Q: What does the study of adsorption in HSE06+D4 (starting from r2SCAN's structures) give for the (11-20) surface of CaCu3Al2 (P6/mmm)?
A: The adsorption energy of hydrogen from HSE06 with the D4 dispersion correction is -0.44 eV, the adsorption energy of nitrogen from HSE06 with the D4 dispersion correction is -1.07 eV and the HSE06-D4 adsorption energy of H relative to that of N is 0.63 eV.

Q: What does r2SCAN+rVV10 give for a (10-1)-oriented surface of Ac<sub>2</sub>MgHfTe<sub>6</sub> (#14)?
A: The ionization potential is 4.80 eV.